FeVO3 (R3c) by r2SCAN+U with independent particles and r2SCAN+U's gap → spread of the absorption onset energy E_onset between polarisations 0.00 eV, IPA optical dielectric constant 6.91, α(589 nm) 4.88 per μm, photovoltaic efficiency limit for an absorber thickness of 30 nm 10.6 %
KUS3 (I4/mcm) by r2SCAN with independent particles and HSE06's gap → spread of the absorption onset energy E_onset between polarisations 0.03 eV, IPA optical dielectric constant 7.59, photovoltaic efficiency limit for an absorber thickness of 30 nm 19.0 %, α(589 nm) 17.56 per μm
GaAsHI (P3m1) by r2SCAN+rVV10 with independent particles and HSE06's gap → spread of the absorption onset energy E_onset between polarisations 2.00 eV, IPA optical dielectric constant 6.37, photovoltaic efficiency limit for an absorber thickness of 500 nm 28.4 %, α(589 nm) 2.03 per μm
triclinic Ge₇As₇P₂₄ (P1̄), gap: HSE06, wavelength: 589, thickness: 500 by r2SCAN+rVV10 with independent particles and HSE06's gap → spread of the absorption onset energy E_onset between polarisations 1.10 eV, α(589 nm) 8.91 per μm, photovoltaic efficiency limit for an absorber thickness of 500 nm 19.0 %, IPA optical dielectric constant 12.00
tetragonal cadmium zinc telluride (CdZnTe₂) (I4̄2d) by r2SCAN+rVV10 with independent particles and HSE06's gap → spread of the absorption onset energy E_onset between polarisations 0.02 eV, IPA optical dielectric constant 7.36, photovoltaic efficiency limit for an absorber thickness of 500 nm 23.3 %, α(589 nm) 2.73 per μm
triclinic Mg₂Zn₅Al₂(Br₂Cl)₂(OH)₁₄F₄ (P1̄) by r2SCAN+rVV10 with independent particles and HSE06's gap → spread of the absorption onset energy E_onset between polarisations 3.44 eV, IPA optical dielectric constant 3.13, photovoltaic efficiency limit for an absorber thickness of 500 nm 1.5 %
Ca2AgO3 (P-1) by r2SCAN with independent particles and HSE06's gap → spread of the absorption onset energy E_onset between polarisations 1.36 eV, IPA optical dielectric constant 8.51, photovoltaic efficiency limit for an absorber thickness of 30 nm 22.6 %, α(589 nm) 6.91 per μm
monoclinic barium indium oxide (BaIn₂O₄) (P2₁/c) by r2SCAN+rVV10 with independent particles and HSE06's gap → spread of the absorption onset energy E_onset between polarisations 0.22 eV, IPA optical dielectric constant 4.05, photovoltaic efficiency limit for an absorber thickness of 500 nm 2.7 %, α(589 nm) 0.00 per μm
trigonal LiGaSi₂SeS (P3̄m1) by r2SCAN+rVV10 with independent particles and HSE06's gap → spread of the absorption onset energy E_onset between polarisations 0.42 eV, IPA optical dielectric constant 7.37, photovoltaic efficiency limit for an absorber thickness of 500 nm 9.6 %, α(589 nm) 0.25 per μm
hexagonal W₁₅Te₆Se₁₄S₁₀ (P6̄) by r2SCAN with independent particles and HSE06's gap → spread of the absorption onset energy E_onset between polarisations 1.10 eV, IPA optical dielectric constant 12.92, photovoltaic efficiency limit for an absorber thickness of 500 nm 22.0 %, α(589 nm) 3.76 per μm
orthorhombic Dy₉S₈F₁₁ (Imm2) by r2SCAN+rVV10 with independent particles and HSE06's gap → spread of the absorption onset energy E_onset between polarisations 1.32 eV, IPA optical dielectric constant 5.15, photovoltaic efficiency limit for an absorber thickness of 500 nm 8.9 %, α(589 nm) 0.00 per μm
Ba(IO3)2 (C2/c), gap: HSE06, wavelength: 589, thickness: 500 by r2SCAN+rVV10 with independent particles and HSE06's gap → spread of the absorption onset energy E_onset between polarisations 0.23 eV, α(589 nm) 0.00 per μm, photovoltaic efficiency limit for an absorber thickness of 500 nm 0.0 %, IPA optical dielectric constant 3.62, V-number 29.5
monoclinic sodium chromium rhodium oxide (NaCr₂RhO₈) (C2/m) by r2SCAN+U with independent particles and r2SCAN+U's gap → spread of the absorption onset energy E_onset between polarisations 0.23 eV, IPA optical dielectric constant 7.50, α(589 nm) 26.66 per μm, photovoltaic efficiency limit for an absorber thickness of 30 nm 11.8 %
hexagonal La₃InSiTe₇ (P6₃) by r2SCAN with independent particles and HSE06's gap → spread of the absorption onset energy E_onset between polarisations 0.13 eV, IPA optical dielectric constant 12.04, photovoltaic efficiency limit for an absorber thickness of 30 nm 7.8 %, α(589 nm) 14.92 per μm
tetragonal HgZn₃Si₄As₈ (P4̄), gap: own, wavelength: 589, thickness: 500 by r2SCAN with independent particles and r2SCANh's gap → spread of the absorption onset energy E_onset between polarisations 0.11 eV, α(589 nm) 2.31 per μm, photovoltaic efficiency limit for an absorber thickness of 500 nm 22.4 %, IPA optical dielectric constant 10.78
orthorhombic tungsten molybdenum oxide (WMo₂O₆) (Pbcn) by r2SCAN+U with independent particles and r2SCAN+U's gap → spread of the absorption onset energy E_onset between polarisations 0.07 eV, IPA optical dielectric constant 6.97, α(589 nm) 8.00 per μm, photovoltaic efficiency limit for an absorber thickness of 30 nm 13.4 %
orthorhombic Ge₁₅Si₃Se₂₈S₈ (P222), gap: own, wavelength: 589, thickness: 500 by r2SCAN with independent particles and HSEsol's gap → spread of the absorption onset energy E_onset between polarisations 0.08 eV, α(589 nm) 0.00 per μm, photovoltaic efficiency limit for an absorber thickness of 500 nm 17.0 %, IPA optical dielectric constant 4.17
CuNb2HS4 (Pmma), gap: HSE06, wavelength: 589, thickness: 30 by r2SCAN with independent particles and HSE06's gap → spread of the absorption onset energy E_onset between polarisations 0.27 eV, α(589 nm) 11.33 per μm, photovoltaic efficiency limit for an absorber thickness of 30 nm 10.9 %, IPA optical dielectric constant 9.49
Ta2V4O9 (Pbcn) by r2SCAN+U with independent particles and r2SCAN+U's gap → spread of the absorption onset energy E_onset between polarisations 0.03 eV, IPA optical dielectric constant 6.18, α(589 nm) 13.10 per μm, photovoltaic efficiency limit for an absorber thickness of 50 nm 19.3 %
monoclinic iron gallium rhodium oxide (FeGaRh₂O₆) (Pc) by r2SCAN+U with independent particles and r2SCAN+U's gap → spread of the absorption onset energy E_onset between polarisations 0.03 eV, IPA optical dielectric constant 9.18, α(589 nm) 18.93 per μm, photovoltaic efficiency limit for an absorber thickness of 50 nm 19.2 %
hexagonal rubidium telluride (Rb₂Te₂) (P6₃/mmc) by r2SCAN+rVV10 with independent particles and HSE06's gap → spread of the absorption onset energy E_onset between polarisations 0.38 eV, IPA optical dielectric constant 4.47, photovoltaic efficiency limit for an absorber thickness of 500 nm 28.0 %, α(589 nm) 3.02 per μm
trigonal Cu₂GeSiHI₃ (P3m1) by r2SCAN with independent particles and HSE06's gap → spread of the absorption onset energy E_onset between polarisations 1.33 eV, IPA optical dielectric constant 6.40, photovoltaic efficiency limit for an absorber thickness of 500 nm 28.0 %, α(589 nm) 1.83 per μm
rhombohedral In₈TeS₇ (R3m) by r2SCAN+rVV10 with independent particles and HSE06's gap → spread of the absorption onset energy E_onset between polarisations 0.92 eV, IPA optical dielectric constant 6.81, photovoltaic efficiency limit for an absorber thickness of 500 nm 25.0 %, α(589 nm) 1.80 per μm
trigonal Cu₆Ge₂HI₇ (P3m1) by r2SCAN with independent particles and HSE06's gap → spread of the absorption onset energy E_onset between polarisations 1.74 eV, IPA optical dielectric constant 6.37, photovoltaic efficiency limit for an absorber thickness of 500 nm 24.8 %, α(589 nm) 1.58 per μm
rhombohedral manganese iron titanium oxide (MnFe₂TiO₆) (R3̄) by r2SCAN+U with independent particles and r2SCAN+U's gap → spread of the absorption onset energy E_onset between polarisations 0.07 eV, IPA optical dielectric constant 6.54, α(589 nm) 11.23 per μm, photovoltaic efficiency limit for an absorber thickness of 30 nm 10.1 %
orthorhombic rubidium titanium arsenide (Rb₂TiAs₂) (Ibam), gap: own, wavelength: 589, thickness: 500 by r2SCAN with independent particles and r2SCAN+rVV10's gap → spread of the absorption onset energy E_onset between polarisations 0.91 eV, α(589 nm) 7.16 per μm, photovoltaic efficiency limit for an absorber thickness of 500 nm 16.2 %, IPA optical dielectric constant 8.97
orthorhombic gallium aluminum telluride (GaAlTe₃) (Cmc2₁), gap: HSE06, wavelength: 589, thickness: 500 by r2SCAN with independent particles and HSE06's gap → spread of the absorption onset energy E_onset between polarisations 0.74 eV, α(589 nm) 1.85 per μm, photovoltaic efficiency limit for an absorber thickness of 500 nm 10.7 %, IPA optical dielectric constant 8.27
orthorhombic holmium copper oxide (HoCuO₃) (Pbcm) by r2SCAN+U with independent particles and r2SCAN+U's gap → spread of the absorption onset energy E_onset between polarisations 0.01 eV, IPA optical dielectric constant 7.27, α(589 nm) 37.10 per μm, photovoltaic efficiency limit for an absorber thickness of 30 nm 15.7 %
SmCuO3 (Pnma) by r2SCAN+U with independent particles and r2SCAN+U's gap → spread of the absorption onset energy E_onset between polarisations 0.13 eV, IPA optical dielectric constant 9.64, α(589 nm) 26.26 per μm, photovoltaic efficiency limit for an absorber thickness of 50 nm 7.4 %
MoTe2 (R3m), gap: HSE06, wavelength: 2000, thickness: 500 by r2SCAN with independent particles and HSE06's gap → spread of the absorption onset energy E_onset between polarisations 0.03 eV, α(2000 nm) 0.00 per μm, photovoltaic efficiency limit for an absorber thickness of 500 nm 13.3 %, IPA optical dielectric constant 16.52; vs experiment: MoTe2 (2H, P63/mmc): electronic permittivity = 8.4 (along c, from reflectance at 1.6 um, at liquid-nitrogen temperature)
trigonal GaSbHBr (P3m1) by r2SCAN with independent particles and HSE06's gap → spread of the absorption onset energy E_onset between polarisations 2.42 eV, IPA optical dielectric constant 6.52, photovoltaic efficiency limit for an absorber thickness of 500 nm 32.4 %, α(589 nm) 11.49 per μm
BaGeO2 (Cmcm), gap: HSE06, wavelength: 589, thickness: 500 by r2SCAN with independent particles and HSE06's gap → spread of the absorption onset energy E_onset between polarisations 2.85 eV, photovoltaic efficiency limit for an absorber thickness of 500 nm 32.6 %, IPA optical dielectric constant 5.84